{"compound": "B2Al4AsSb5", "space_group": "P3m1", "method": "DFT-PBEsol", "remark": "without LO-TO splitting", "highest Γ-point phonon frequency [cm^-1]": 540}
{"compound": "Ca2Cu2SiGe", "space_group": "P-6m2", "system": "on the lattice of Ca2Zn2SiGe", "method": "DFT-PBEsol", "D(E) averaged from about 0.2 eV below to about 0.2 eV above EF [states/eV per atom]": 0.782}
{"compound": "InAl3N3Sb", "space_group": "P3m1", "method": "LDA (VWN)", "theoretical energy gap [eV]": 0.00}
{"compound": "ZrGeSb", "space_group": "P4/nmm", "method": "r²SCAN+SOC", "atomic volume [Å³/atom]": 21.2}